Computed values

## Ga3Ta5 [I4/mcm, #140], cell and coordinates from the r²SCAN meta-GGA
LAK results
Sharvin conductance per unit area through the (001) plane: 0.442 ×10¹⁵ S/m²
Sharvin conductance per unit area through the (100) plane: 0.267 ×10¹⁵ S/m²
Sharvin conductance per unit area through the (110) plane: 0.256 ×10¹⁵ S/m²
Sharvin conductance per unit area through the (101) plane: 0.427 ×10¹⁵ S/m²
Sharvin conductance per unit area through the (111) plane: 0.408 ×10¹⁵ S/m²

## Nb3SnS6 [P6322, #182], cell and coordinates from the r²SCAN meta-GGA
PBEsol results
Sharvin conductance per unit area through the (0001) plane: 0.0594 ×10¹⁵ S/m²
Sharvin conductance per unit area through the (10-10) plane: 0.254 ×10¹⁵ S/m²
Sharvin conductance per unit area through the (11-20) plane: 0.254 ×10¹⁵ S/m²
Sharvin conductance per unit area through the (10-11) plane: 0.241 ×10¹⁵ S/m²